Computed values

| formula | theory | nuclear spin memories per defect | T_2* [µs] | T_2,echo [ms] |
|---|---|---|---|---|
| NV (charge state −1) in diamond of ¹³C isotopic fraction 2.2% | VASP (PBE) and PyCCE | 0.651 | 1.33 | 0.462 |